Simulation summary

Sb4SSe5, neutral Se vacancy (site 1 of 3) in a sheet, 20-atom cell / DFT (PBE) / work function 4.72 eV